GdScO$_3$ (#194) was studied in hybrid DFT (HSE06), where its theoretical bandgap equals 4.81 eV.
Within DFT (r2SCAN), CuCrZrSe4 (Imma) is found to have a mean Cu Bader volume of 15.3 Å3, a mean Cr Bader volume of 11.0 Å3, a mean Zr Bader volume of 13.3 Å3 and a mean Se Bader volume of 28.4 Å3.
Within DFT (r2SCAN), Ca$_2$AgRuO$_6$ (#146) is found to have an effective hole mass parallel to the ab plane of 3.8 m_0 and a hole mass parallel to the c-axis of 3.0 m_0.
Within r2SCAN+rVV10, CrMo$_2$Te$_6$ (#12) is found to have a Cr-site μ$_{spin}$ magnitude (incl. SOC) of 2.95 μ_B.
Within DFT (r2SCAN), Cs$_3$Tl(SO$_4$)$_2$ (#164) is found to have a VB1–VB2 splitting of 0.01 eV.
USb$_2$O$_6$ (#12) was studied in r2SCAN+rVV10, where its G equals 39.0 GPa, its elastic modulus (E) equals 92.5 GPa, its ν equals 0.18, its calculated density equals 7.26 g/cm3, its bulk modulus (K) equals 41.8 GPa and its elastic anisotropy (universal index) equals 2.5.
Cs$_5$IrO$_6$ (#12) was studied in DFT (r2SCAN), where its mean Cs Bader volume equals 32.7 Å3, its mean Ir Bader volume equals 10.6 Å3 and its mean O Bader volume equals 14.9 Å3.
CrRu (#194) was studied in DFT (r2SCAN), where its net magnetic moment μ equals 0.00 μB/atom.
CrPd$_{14}$In (#123) was studied in DFT (r2SCAN), where its saturation magnetization equals 0.12 T and its degree of spin polarisation at the Fermi energy equals 35 %.
Within r2SCAN+U shifted to the HSE06 gap, Ca$_2$SnVO$_6$ (#14) is found to have an E$_{onset}$ (direct absorption, α = 1/μm) of 2.97 eV, a theoretical E$_{onset}$ − E$_g$ of 0.21 eV, an E$_{onset}$ (direct absorption, α = 10/μm) of 4.59 eV, a direct absorption coefficient at 589 nm of 0.00 per μm and an ideal solar cell efficiency for a 0.5 μm thick absorber with direct absorption only of 3.7 %.
CaPdP (#109) was studied in DFT (r2SCAN), where its shortest Pd–P bond length equals 2.36 Å and its shortest Ca–P bond length equals 3.10 Å.
Within r2SCAN shifted to the HSE06 gap, La$_2$ThS$_5$ (#62) is found to have a theoretical E$_{onset}$ − E$_g$ of 0.67 eV, an E$_{onset}$ (direct absorption, α = 10/μm) of 3.55 eV, a direct absorption coefficient at 589 nm of 0.00 per μm and an ideal solar cell efficiency for a 0.5 μm thick absorber with direct absorption only of 6.8 %.
Within DFT (r2SCAN), Mg$_4$Ir$_2$GaSi (#187) is found to have a bulk modulus of 109 GPa.
Within DFT (r2SCAN), WMo$_5$ (#65) is found to have an average interband ε₂ between 800 and 2500 nm of 21.
BaCrS2 (P4/nmm) was studied in DFT (r2SCAN), where its G equals 26.7 GPa, its elastic modulus (E) equals 69.2 GPa, its ν equals 0.29, its calculated density equals 4.32 g/cm3, its bulk modulus (K) equals 55.3 GPa and its elastic anisotropy (universal index) equals 1.3.
Within DFT (r2SCAN), CaPdSn$_3$ (#107) is found to have a mean Ca Bader volume of 16.5 Å3, a mean Pd Bader volume of 25.3 Å3 and a mean Sn Bader volume of 28.6 Å3.
Na$_2$LiCuF$_6$ (#14) was studied in DFT (r2SCAN), where its energy separation to the next valence band of the same spin equals 0.00 eV.
Within DFT (r2SCAN), SrAuZn$_2$Si (#44) is found to have a Fermi-level DOS including spin-orbit effects of 0.32 per eV per atom.
FeRh$_5$Ir$_2$ (#139) was studied in DFT (r2SCAN), where its net magnetic moment μ equals 0.00 μB/atom.
Within DFT (r2SCAN), Ta$_3$NbFe$_8$ (#160) is found to have a Fermi-level DOS including spin-orbit effects of 0.95 per eV per atom and a cohesive energy per atom with spin-orbit coupling (SOC) of 5.55 eV per atom.
Within DFT (r2SCAN), Nb$_6$NiSn$_2$ (#189) is found to have an electric field gradient (EFG) V$_{zz}$ at nickel nuclei of -1.98 ×10²¹ V/m², an asymmetry parameter of the electric field gradient at Ni of 0.00, an unsigned quadrupole coupling constant (QCC) of Ni of 7.78 MHz, a maximum nickel nuclear quadrupole resonance (NQR) frequency of 3.89 MHz, an electric field gradient (EFG) V$_{zz}$ at tin nuclei of 12.1 ×10²¹ V/m² and an asymmetry parameter of the electric field gradient at Sn of 0.00.
Within DFT (r2SCAN), La$_5$NiGe$_2$ (#55) is found to have a bulk resistivity times mean free path along the axis where the product is largest of 98.8 ×10⁻¹⁶ Ω m².
BaSr$_2$TiO$_5$ (#71) was studied in DFT (r2SCAN), where its theoretical bandgap equals 3.18 eV.
Within DFT (r2SCAN), K$_2$SrSn$_4$ (#15) is found to have an average volume per atom of 34.2 Å3/atom.
Within DFT (r2SCAN), Ca$_4$Ni$_3$Ga (#25) is found to have a G of 21.1 GPa, an elastic modulus (E) of 54.6 GPa, a ν of 0.29, a calculated density of 3.66 g/cm3, a bulk modulus (K) of 43.9 GPa and an elastic anisotropy (universal index) of 0.42.
C$_{10}$H$_8$CdN$_2$O$_2$S$_2$ (#14) was studied in r2SCAN+rVV10, where its avg. Bader charge (N) equals -0.74 e, its avg. Bader charge (H) equals 0.10 e, its avg. Bader charge (Cd) equals 1.17 e, its avg. Bader charge (C) equals 0.12 e, its avg. Bader charge (O) equals -0.70 e and its avg. Bader charge (S) equals -0.15 e.
Fe2O2(TeO3) (P21/c) was studied in r2SCAN+U, where its density of states effective mass for electrons equals 10 m_0, its N$_c$ at 300 K equals 8.5e+20 cm^-3, its energy of the next same-spin conduction band above the lowest conduction band equals 0.00 eV, its m$_h$* equals 6.6 m_0, its valence band DOS mass equals 6.3 m_0 and its effective density of states for holes at T = 300 K equals 3.9e+20 cm^-3.
Within hybrid DFT (HSE06), RbAg(NO3)2 (P21/c) is found to have a theoretical min. direct gap of 4.33 eV and a theoretical band gap with SOC of 4.28 eV.
Ba2La2O5 (Pnma) was studied in hybrid DFT (HSE06), where its theoretical min. direct gap equals 3.92 eV and its theoretical band gap with SOC equals 3.82 eV.
Within DFT (r2SCAN), IrCuIn$_2$ (#38) is found to have a real part of the relative permittivity at 633 nm of -1.6 and an optical dielectric constant (imaginary part, 633 nm) of 17.
MgZrZn$_{17}$ (#160) was studied in DFT (r2SCAN), where its mean Mg Bader volume equals 7.1 Å3, its mean Zr Bader volume equals 16.8 Å3 and its mean Zn Bader volume equals 15.3 Å3.
Within r2SCAN shifted to the HSE06 gap, AmGe(PO$_4$)$_2$ (#12) is found to have a n(0) of 1.80, a high-frequency dielectric constant of 3.25, a RI at 589 nm of 1.96, a static electronic birefringence of 0.087, a birefringence value (Δn) at λ = 589 nm of 0.195 and an E$_{onset}$ (direct absorption, α = 1/μm) of 2.09 eV.